With DFT-HSE06, we obtain for a (110) film of RhNiCuGa (about 8 Å thick, with Mn for the outermost Cu) a work function of 4.53 eV.
Calculations on the (112̄0) surface plane of Ta₂NbCN₂ in P3m1 (8.9 Å thick film) with optB88-vdW yield a work function of 4.10 eV.
With DFT-r2SCAN, we obtain for the (100) surface of Ta3Mo8 in C2/m (11.3 Å film) a work function of 3.64 eV.
With r²SCAN+SOC, we obtain for the (101̄1) surface plane of PdAu₂ in R3̄m (6.1 Å thick film) a work function of 5.08 eV.
Calculations on the (110) surface plane of Sr₂PdAg in Fm3̄m (5.3 Å thick film) with DFT-r2SCAN (remark: doubtful) yield a work function of 2.31 eV.
With BLYP, we obtain for the (101̄1) surface plane of Co₂ZnSn₄ in R3̄m (7.2 Å thick film) a work function of 3.87 eV.
With DFT-PBEsol, we obtain for the (110) surface plane of Ba₄CaZn in P4/mmm (8.7 Å thick film) a work function of 2.43 eV.
Calculations on the (100) surface of Ru2CuAl6 in C2/m (4.2 Å film) with DFT-PBEsol yield a work function of 3.68 eV.
With rev-vdW-DF2, we obtain for a (112̄0) slab of CaAuAs (ca. 11 Å thick, in the ordered crystal's own setting, outermost As sites occupied by Sb) a work function of 4.05 eV.
With vdW-DF3-opt2, we obtain for the (110) surface plane of SrCa₂Zn₃ in P4/mmm (10.4 Å thick film) a work function of 3.23 eV.
Calculations on the (100) surface plane of TiIrAu in C2/m (8.7 Å thick film) with DFT-HSE06 yield a work function of 4.73 eV.
Calculations on the (001) surface plane of Mn₂Fe in C2/c (7.8 Å thick film) with DFT-PBEsol yield a work function of 5.08 eV.
With mTASK, we obtain for the (010) surface plane of Mg₆InGa₅ in C2/m (19.3 Å thick film) a work function of 3.27 eV.
With DFT-PBEsol, we obtain for the (100) surface plane of Nb₂S in P4/nmm (6.7 Å thick film) a work function of 4.18 eV.
With DFT-PBEsol, we obtain for the (110) surface plane of alpha-ZrSi in Pnma (5.0 Å thick film) a work function of 4.21 eV.
With DFT-HSE06, we obtain for the (0001) surface of hcp Ba in P63/mmc (14.2 Å film) a work function of 2.29 eV. Experimentally, Ba (phase not stated) has a work function of 2.52 eV (average over faces, photoelectric).
With WC, we obtain for the (001) surface of La3PAs2 in Immm (12.9 Å film) a work function of 3.20 eV.
Calculations on the (100) surface plane of La₄Cu₂O in I4/mmm (9.8 Å thick film) with BLYP yield a work function of 1.17 eV.
Calculations on the (100) surface plane of Mg₂Y₂Cu in Ibam (12.7 Å thick film) with HSE12 yield a work function of 2.81 eV.
Calculations on a (110) slab of TiRu₂Ni₃Al₄ (about 8 Å thick, with platinum in place of the outermost aluminum) with HSE12s yield a work function of 4.98 eV.
Calculations on the (110) surface plane of MoPt₂Cu in P4/mmm (5.8 Å thick film) with SOGGA yield a work function of 4.99 eV.
With DFT-r2SCAN, we obtain for the (100) surface plane of BaCaPt in P4/nmm (4.7 Å thick film) a work function of 2.25 eV.
With DFT-HSE06, we obtain for the (110) surface plane of WCrFeAl in F4̄3m (6.2 Å thick film) (remark: doubtful) a work function of 4.74 eV.
With HISS, we obtain for the (101) surface plane of Fe₃Pt₂Ni in P4/mmm (10.3 Å thick film) a work function of 4.27 eV.
With DFT-PBEsol, we obtain for the (010) surface plane of La₂ZnIrO₆ in P2₁/c (8.6 Å thick film) a work function of 4.52 eV.
Calculations on the (110) surface of TaPd in P4/nmm (7.0 Å film) with r²SCAN+SOC yield a work function of 4.54 eV.
Calculations on the (100) surface of LaRuNAs in P4/nmm (6.1 Å film) with DFT-HSE06 yield a work function of 3.30 eV.
Calculations on the (110) surface plane of Co₄Ni in I4/m (3.9 Å thick film) with PBEsol+SOC yield a work function of 4.38 eV.
Calculations on the (100) surface of AgIn8 in I4/mmm (9.8 Å film) with DFT-HSE06 yield a work function of 3.89 eV.
Calculations on the (100) surface plane of Sr₂As in I4/mmm (9.5 Å thick film) with DFT-HSE06 (remark: doubtful) yield a work function of 2.22 eV.
With BEEF-vdW, we obtain for the (100) surface plane of Y₂RuF₂ in I4/mmm (3.5 Å thick film) (remark: doubtful) a work function of 3.01 eV.
Calculations on the (110) surface of TaW5 in C2/m (6.0 Å film) with DFT-PBEsol yield a work function of 4.27 eV.